Q: What does r2SCAN+D4 give for PtTe [P-3m1]?
A: The elastic shear modulus is 19 GPa and the Young's modulus (Y) is 51 GPa.

Q: What does r2SCAN give for Tl3InSb2Te2Se4 [P-3m1, no. 164]?
A: The elastic shear modulus is 19 GPa and the Young's modulus (Y) is 50 GPa.

Q: What does r2SCAN+rVV10 give for Cu3In [I4/mmm]?
A: The elastic shear modulus is 35 GPa and the Young's modulus (Y) is 96 GPa.

Task: estimate the r2SCAN result for MgSn2S4 [Fd-3m].
Answer: elastic shear modulus 9 GPa and Young's modulus (Y) 25 GPa

Task: estimate the r2SCAN+rVV10 result for CuNOF4 [C2/m, no. 12].
Answer: elastic shear modulus 22 GPa and Young's modulus (Y) 56 GPa

Task: estimate the r2SCAN+rVV10 result for Ti23MoN25Br12F11 [Pmm2, no. 25].
Answer: elastic shear modulus 31 GPa and Young's modulus (Y) 75 GPa

Task: estimate the r2SCAN+rVV10 result for wurtz-stannite Li2CdSnS4 (no spin).
Answer: elastic shear modulus 16 GPa and Young's modulus (Y) 42.5 GPa

Q: What does PBEsol give for Sc3TiPt4 [Im-3m]?
A: The elastic shear modulus is 38 GPa and the Young's modulus (Y) is 107 GPa.

Task: estimate the r2SCAN result for AgCuRh2O4 [R-3m, no. 166].
Answer: elastic shear modulus 42 GPa and Young's modulus (Y) 118 GPa

Task: estimate the r2SCAN result for CaNd6Sc7Te14 [R-3, no. 148].
Answer: elastic shear modulus 28 GPa and Young's modulus (Y) 72 GPa

Task: estimate the r2SCAN result for In3HfO6 [R-3, no. 148].
Answer: elastic shear modulus 44 GPa and Young's modulus (Y) 121 GPa

Task: estimate the r2SCAN+rVV10 result for KMn2HTe2 [Pmmn, no. 59].
Answer: elastic shear modulus 11 GPa and Young's modulus (Y) 28 GPa

Q: What does PBEsol give for Ba2BiH2 [I4/mmm]?
A: The elastic shear modulus is 14 GPa and the Young's modulus (Y) is 36 GPa.

Q: What does r2SCAN+U give for CuMgF4 [C2/m, no. 12]?
A: The elastic shear modulus is 40.4 GPa and the Young's modulus (Y) is 107 GPa.

Task: estimate the r2SCAN result for Sc3Al17N17 [P3m1, no. 156].
Answer: elastic shear modulus 109 GPa and Young's modulus (Y) 271 GPa

Q: What does r2SCAN give for GaZr3N2 [P63/mmc, no. 194]?
A: The elastic shear modulus is 114 GPa and the Young's modulus (Y) is 282 GPa.